organosilica glass (SiCOH) with Si:CH3 = 3:2 (model composition Si₂₇C₁₈O₄₅H₅₄), reaction Si-CH3 + HF → Si-F + CH4 of one molecule with one Si-CH3 bond, at one 1.84 Å bond picked for a low product, with the attacked Si bonded to 3 O and 1 C, and the leaving C to 3 H and 1 Si at angles of 107°, 112° and 113° to the bond, at the transition state by r²SCAN+rVV10 (remark: the glass is a bond-switching model) → Bader charge of the attacked Si 3.20 e, Bader charge of the leaving C -0.71 e, Bader charge of the molecule's F -0.80 e, Bader charge of the transferred H 0.42 e